- Ac4AsTe3 (space group Cmmm): r2SCAN+rVV10 elongation of the Wulff shape 1.02, flatness of the crystal's equilibrium form 1, percentage of total facet area from the dominant form in the equilibrium morphology 64 %, area-averaged γ of the equilibrium crystal shape (ECS) 0.647 J/m2, E_f of a 5 nm nanoparticle -1.595 eV per atom